Computed values

formula & space group & case & theory & energy to exchange two nearby atoms [eV] \\
\hline
MoTe$_{2}$ & P$\bar{6}$m2 & Mo and Te on each other's sites, charge: 0 & r2SCAN+rVV10 & 6.04 \\